{"formula": "ordered In0.5Al0.5Sb", "sg": "Pna21, orthorhombic", "case": "(110) surface", "xc": "r2SCAN+rVV10", "surface formation energy [J m⁻²]": 0.6}
{"formula": "Bi2Ti4O11", "sg": "C2/c", "case": "(100) surface", "xc": "r2SCAN+rVV10", "semilocal EA [eV]": 3.86, "semi-local DFT ionization potential (IP) [eV]": 6.40}